DFT results

formula & symmetry & system & theory & remark & result \\
\hline
VSi$_{2}$ & P6$_{2}$22, no. 180 & antisite mixing between the sublattices, LRO parameter 0.90, ordered = 1, random = 0 & r²SCAN on PBEsol geometries & - & approx. V share of PDOS(E$_{F}$) 91 %; approx. Si share of PDOS(E$_{F}$) 9 % \\
aqueous reaction HCl + [Si(OH)3(OGa(OH)3)]⁻ → Si(OH)4 + [GaCl(OH)3]⁻ & - & undissociated species, c = 1 mol/L, pure H2O as implicit solvent only & ωB97M-V/C-PCM//B3LYP-D4 & checked against only a few measurements & Δ$_{r}$G(25 °C) -56.0 kJ mol⁻¹ \\
freestanding (110)-oriented cubic fluorite CeO$_{2}$ (Fm-3m) film 4 cation layers thick & - & clean surface & PBEsol on r²SCAN+rVV10 geometries & not checked against measurements & E$_{surf}$ (mean of both faces) 1.1 J/m2; energy relative to the bulk cubic (fluorite, Fm-3m) phase 728.7 meV per cation; absolute vacuum-level difference between the two surfaces 0.00 eV \\
Y-Mo co-doped m-ZrO$_{2}$ (P21/c), 12.5 cat% Y and 6.25 cat% Mo & - & cell and ions relaxed to zero stress, single Zr$_{26}$Y$_{4}$Mo$_{2}$O$_{64}$ SQS cell & HSE06 on r²SCAN+rVV10 geometries & not checked against measurements & calculated energy band gap (counting any defect levels) 3.1 eV \\
the reaction CH3CH2CH2CH* → CH3CH2CH2C* + H* on Al/Sc-terminated Al3Sc(111) & - & - & r²SCAN+rVV10//rev-vdW-DF2 & not checked against measurements & ΔE$_{r}$ (each adsorbed species calculated separately) 0.57 eV \\
amorphous multicomponent oxide with In, Ga and Zn cations in a mole ratio of 1:2:1 & - & O atom (of a hydroxyl; neighbours Ga at 1.93 Å (which has 5 O), In at 2.33 Å (4 O); H at 0.975 Å; 0.98 Å from the defect) at interstitial H (charge -1; as a hydroxyl; nearest metals Ga at 2.5 Å, Ga at 2.6 Å, Zn at 2.6 Å, In at 2.8 Å and Ga at 2.8 Å) & r2SCAN meta-GGA & such values missed their lab check; a learned potential made the glass; it may ionize in a larger cell; metals trap two of the electrons, and in HSE06 such forms are almost never as stable as charge +1 & C_Q(¹⁷O) -6.08 MHz; EFG tensor asymmetry 0.49 \\
amorphous indium zinc oxide with an atomic In:Zn ratio of 1:1 & - & O atom (bonded to 2 In and 1 Zn; 2.01 Å from the defect) at an O vacancy (charge +2; the missing O was bonded to 3 In; nearest metals In at 1.9 Å, In at 2.1 Å, In at 2.6 Å, Zn at 2.9 Å and Zn at 3.3 Å) & r2SCAN meta-GGA & not checked against measurements; a learned potential made the glass; without the cell's charged background, about 0.2 eV higher per unit of positive charge; with the core hole its sign may differ & O 1s binding energy shift in the initial-state approximation, relative to the O mean in the pristine film 0.31 eV; initial-state chemical shift of the O 1s XPS binding energy from the same atom's defect-free value 0.23 eV \\
reactant complex for gas-phase oxidative addition of SiH$_{2}$Cl$_{2}$ to RhCl(CO) to give Rh(SiH$_{2}$Cl)Cl$_{2}$(CO) & - & 2S+1 = 3 & PW6B95-D3(BJ)//ωB97X-D3(BJ) & not checked against measurements & relative enthalpy ΔH at 298 K (isolated reactants taken as zero) -42.8 kJ mol⁻¹ \\
FSG (SiOF) with 7 at.% F (modeled as Si$_{36}$F$_{8}$O$_{68}$) & - & one Ne atom & transition-state theory on r²SCAN on r²SCAN+rVV10 geometries & not checked against measurements; the glass is a bond-switching model; uncertain by an order of magnitude or more; a real film may be far more permeable; in some cells the top is approximate, as no saddle converged & log10 of the permeability coefficient in mol/(m·s·Pa) at infinite dilution and 25 °C, median over 5 simulation cells -18.4; log10 of the permeability coefficient in mol/(m·s·Pa) at infinite dilution and 200 °C, median over 5 simulation cells -16.6; log10 of the permeability coefficient in mol/(m·s·Pa) at infinite dilution and 400 °C, median over 5 simulation cells -15.7; log10 of the permeability coefficient in mol/(m·s·Pa) at infinite dilution and 900 °C, median over 5 simulation cells -14.7 \\
wurtzite AlN with Sc on 16.7% of the cation sites & - & (0001) film at +1% biaxial strain, one quasi-random Al40Sc8N48 cell, single domain & GGA-PBEsol & not checked against measurements & e$_{33}$ 2.39 C/m2; e$_{31}$ -0.69 C/m2; e$_{15}$ -0.24 C/m2; e$_{31}$,f -1.94 C/m2 \\
amorphous multicomponent oxide with In, Ga and Zn cations in a mole ratio of 1:1:2 & - & Zn atom (bonded to 4 O; 3.69 Å from the defect) at an O vacancy (charge 0; the missing O was bonded to 2 Ga and 1 Zn; nearest metals Ga at 1.5 Å, Ga at 1.8 Å, Ga at 3.2 Å, Zn at 3.3 Å and Zn at 3.4 Å) & r2SCAN meta-GGA & not checked against measurements; a learned potential made the glass; includes a lasting rearrangement of the glass; with the core hole its sign may differ & Zn 1s binding energy shift in the initial-state approximation, relative to the Zn mean in the pristine film 0.09 eV; initial-state chemical shift of the Zn 1s XPS binding energy from the same atom's defect-free value 0.17 eV \\
gas-phase reaction YCp2(NEt2) → YCp2 + NEt2 & - & - & ωB97M(2)//PBE0-D3(BJ) & not checked against measurements & ΔH$_{diss}$(298 K) of the bond 346.3 kJ mol⁻¹ \\
gas-phase silylation Al(CH3CH(CH3)O)(CH3)2 + Si2H6 → Al(CH3CH(CH3)O)(SiH3)(CH3) + SiH3CH3 & - & - & transition-state theory with Eckart tunneling on ωB97M-V//ωB97X-D3(BJ) & not checked against measurements & log₁₀ of the rate coefficient in cm³ molecule⁻¹ s⁻¹ at 100 °C in the high-pressure limit -37.1; log₁₀ of the rate coefficient in cm³ molecule⁻¹ s⁻¹ at 200 °C in the high-pressure limit -32.7; log₁₀ of the rate coefficient in cm³ molecule⁻¹ s⁻¹ at 300 °C in the high-pressure limit -29.8; log₁₀ of the rate coefficient in cm³ molecule⁻¹ s⁻¹ at 400 °C in the high-pressure limit -27.7 \\
amorphous multicomponent oxide with In, Ga and Zn cations in a mole ratio of 4:2:3 & - & O atom (neighbours Ga at 1.90 Å (which has 4 O), Zn at 1.96 Å (4 O), In at 2.13 Å (5 O), Zn at 2.14 Å (4 O); 2.1 Å from the defect) at an O vacancy (charge +2; the missing O was bonded to 1 Ga and 2 Zn; nearest metals Zn at 2.0 Å, Ga at 2.1 Å, Zn at 2.3 Å, In at 3.5 Å and Ga at 3.6 Å) & LAK on r²SCAN geometries & such values missed their lab check; a learned potential made the glass & C_Q(¹⁷O) 1.95 MHz; EFG tensor asymmetry 0.26 \\
uncovered β-Ga$_{2}$O$_{3}$(010) & - & reaction HfCl4 → HfCl3* + Cl* (dissociative adsorption), surface cell area 1.37 nm² & RPBE//r²SCAN+rVV10 & not checked against measurements & adsorption energy before reaction, E(adsorbed) − E(separated) -1.83 eV; reaction energy relative to the separated reactants -2.05 eV; energy of reaction from isolated reactants to product, at the best site identified -2.50 eV \\
Ru(0001) with 1 ML of H in fcc sites & - & C atom (in CHF3, which has no bond to the surface; bonded to H and 3 F) of reacted CF3 (turned into CHF3 (with H from the slab, with no bond to the surface)), adsorbed at an areal density of 0.99/nm² & RPBE ΔSCF on r²SCAN+rVV10 geometries & its lab check passed, but had no case like this; other products may be lower & E$_{B}$(C 1s) (E$_{F}$ = 0, calibrated to one experimental line) 291.71 eV \\
amorphous multicomponent oxide with In, Ga and Zn cations in a mole ratio of 1:4:1 & - & In atom (neighbours O at 2.01, 2.04, 2.16, 2.17 and 2.38 Å; nearest metal Ga at 3.00 Å; 2.17 Å from the defect) at an O vacancy (charge +1; the missing O was bonded to 1 In and 2 Ga; nearest metals Ga at 1.8 Å, Ga at 1.9 Å, In at 2.2 Å, Ga at 3.0 Å and Ga at 3.2 Å) & LAK on r²SCAN geometries & not checked against measurements; a learned potential made the glass; the isotropic part lacks core polarization; this form is never the stable one in HSE06 & isotropic hyperfine constant A$_{iso}$ of ¹¹⁵In 93.0 MHz; A$_{min}$(¹¹⁵In) (hyperfine principal value of smallest magnitude) 84.0 MHz; A$_{mid}$(¹¹⁵In) (hyperfine principal value of intermediate magnitude) 85.0 MHz; principal hyperfine parameter A$_{ii}$ of ¹¹⁵In (largest in magnitude) 109 MHz \\
amorphous multicomponent oxide with In, Ga and Zn cations in a mole ratio of 10:1:1 & - & O atom (bonded to 4 In; 3.58 Å from the defect) at interstitial H (charge +1; as a hydroxyl; nearest metals In at 2.6 Å, In at 2.7 Å, In at 2.7 Å, Ga at 2.9 Å and In at 3.0 Å) & HSE06 on r²SCAN geometries & such values missed their lab check; a learned potential made the glass & C_Q(¹⁷O) -2.83 MHz \\
aqueous cleavage of the Si-F bond of Si(OSiH3)3-F (a cluster model of fluorinated SiO2) by water (helped by F⁻) & - & with 3 extra explicit water molecules and 1 M etchant, via an associative route & LC-ωPBE-D3(BJ)/SMD//B3LYP-D4 & this method missed its lab check; the change with temperature is unreliable & log₁₀(k$_{TST}$/s⁻¹) per bond (80 °C, [etchant] = 1 M) 2.5 \\
NiSi & Pnma & jump of one host Si atom into a neighboring Si vacancy, 2.64 Å jump with fractional vector -0.36, -0.5, -0.17 & r²SCAN + a wind-force scattering model & this method missed its lab check; its sign is often wrong in transition metals & electron-wind coefficient K = Z*$_{wind}$ ρ for current along the jump (negative for a push along the electron flow) -74 micro-ohm cm; product of wind effective charge and resistivity, K = ρZ*_wind, current along the a axis (negative if the atom is pushed with the electrons) -56 micro-ohm cm; electron-wind force coefficient K, Z$_{wind}$ × ρ, b-axis current (minus sign means driven along the electron flow) -120 micro-ohm cm \\
bare Pt(111) & - & reaction MoO2Cl2 → MoO2Cl* + Cl* at a full inhibitor layer of trimethoxy(propyl)silane (bound by Si(nPr)(OMe)3 → SiC6H15O3* + ½ H2; 1.8 per nm²), less one molecule per cell,, 1.67 nm² cell, gas at 10 Pa & transition-state theory on optB88-vdW//r²SCAN+rVV10 & not checked against measurements; an unconfirmed saddle; the product can fall back, so it assumes a further step that takes 1 s; with estimated vibrations & log10 of the net rate per site in s⁻¹ at 250 °C, for this reaction in the absence of competing ones 3.6; log10 of the net rate per site in s⁻¹ at 400 °C, for this reaction in the absence of competing ones 0.9; log10 of the net rate per site in s⁻¹ at 550 °C, for this reaction in the absence of competing ones -1.6 \\
W on Hf's site near the interface of amorphous HfO2 on amorphous InGa3Zn2O8 & - & 0.6 Å into the amorphous HfO2 from interface 2, at a site bonded to 6 O & TASK & one site in one model; one charge is only metastable; the same calculation in HSE06 missed its lab check & (+1/0) charge transition level above the a-InGa$_{3}$Zn$_{2}$O$_{8}$ VBM 2.85 eV \\
amorphous InGaZnO4 of low density (5.24 g/cm³) & - & O atom (bonded to 2 In, 1 Ga and 1 Zn; 3.70 Å from the defect) at an O vacancy (charge 0; the missing O was bonded to 2 In and 1 Ga; nearest metals In at 2.4 Å, In at 2.5 Å, Ga at 3.1 Å, Ga at 3.4 Å and In at 3.5 Å) & r2SCAN meta-GGA & not checked against measurements; a learned potential made the glass; with the core hole its sign may differ & O 1s binding energy shift in the initial-state approximation, relative to the O mean in the pristine film 0.53 eV; initial-state chemical shift of the O 1s XPS binding energy from the same atom's defect-free value 0.01 eV \\
amorphous multicomponent oxide with In, Ga and Zn cations in a mole ratio of 1:3:2 & - & Zn atom (bonded to 6 O; to 4 O without the defect; 3.70 Å from the defect) at an O vacancy (charge +2; the missing O was bonded to 1 In, 1 Ga and 1 Zn; nearest metals Zn at 1.7 Å, Ga at 2.0 Å, In at 2.3 Å, Ga at 2.6 Å and Ga at 2.8 Å) & HSE06 on r²SCAN geometries & such values missed their lab check; a learned potential made the glass & ⁶⁷Zn NQCC (C_Q) 23.0 MHz \\